r2SCAN ΔSCF on r2SCAN+rVV10 geometries gives a surface Rh atom (bonded to 9 Rh, and to N and Hf of the adsorbate; 0.3 Å above the adsorbate-free surface's top heavy atom; one of 2 alike) beside intact adsorbed HfCp(NMe2)3 on bare Rh(111) (coverage 1.01 per nm²) (remark: its lab check passed, but had no case like this; partly dissociated, with a bond stretched by over 18%) a Rh 3d5/2 binding energy (referenced to the Fermi level, calibrated to one measured line) of 307.16 eV, a Rh 3d5/2 binding energy shift relative to the substrate peak of -0.06 eV, an initial-state component of the Rh 3d5/2 binding energy shift with respect to the substrate line of -0.24 eV and a final-state (screening) contribution to the Rh 3d5/2 binding energy shift from the substrate line of 0.18 eV.